We ran PBE0-D3(BJ)//ωB97X-D3(BJ) on the gas-phase dissociative electron attachment e⁻ + CHF2Br → CHFBr⁻ + F (remark: not checked against measurements) and found that its thermochemical threshold energy at 0 K is 3.73 eV.
When the gas-phase dissociative ionization e⁻ + Mo(cod)(CO)3 → Mo(CO)3⁺ + cod + 2 e⁻ (cod: 1,5-cyclooctadiene) is calculated with PBE0-D3(BJ)//ωB97X-D3(BJ) (remark: not checked against measurements), the thermochemical threshold energy at 0 K is 10.43 eV.